According to LAK on r2SCAN geometries, a Zn atom (bonded to 4 O; 3.76 Å from the defect) at interstitial H (charge +1; as a hydroxyl; nearest metals Zn at 2.5 Å, Ga at 2.5 Å, Zn at 2.5 Å, In at 2.7 Å and In at 2.7 Å) in amorphous In-Ga-Zn-O (In:Ga:Zn = 2:1:2) (remark: such values missed their lab check; a learned potential made the glass; includes a lasting rearrangement of the glass) has a ⁶⁷Zn NQCC (C_Q) of 12.8 MHz.